Simulation summary

r²SCAN gives the point defect Na_Al in cubic aluminum antimonide (F4̄3m) (charge state -2) an off-center displacement of Na of 0.03 Å.